monoclinic ZrO$_2$ in P2$_1$/c, $\mathrm{F_{O}}$-$\mathrm{Nb_{Zr}}$ complex, charge +1, spin 1/2, on the O site with 3 Zr at a mean 2.09 Å, about C1 symmetry, nucleus: Zr with 7 O at 2.05 to 2.26 Å, 3.4 Å from the atom with the most spin | r2SCAN on HSE06 geometries (remark: hardly checked against measurements for such a metal; the isotropic part lacks core polarization; in a test radical the isotropic part was over 25% off the all-electron value) | axial ⁹¹Zr hyperfine coupling b (A∥ = a + 2b): -0.54 MHz
ZrHfO$_4$ in Pc, $\mathrm{F_{O}}$-$\mathrm{Y_{Hf}}$ complex, polar orthorhombic phase, Hf and Zr in alternate (001) planes, charge -1, spin 1/2, on the O site with 1 Hf and 2 Zr at a mean 2.11 Å, about C1 symmetry, nucleus: Zr with 6 O at 2.11 to 2.39 Å and 1 F at 2.18 Å, with the most spin | DD-PBE0 on HSE06 geometries (remark: hardly checked against measurements for such a metal; this charge is never the stable one; the orbital term is left out, and may be large; the isotropic part lacks core polarization) | axial ⁹¹Zr hyperfine coupling b (A∥ = a + 2b): -13.1 MHz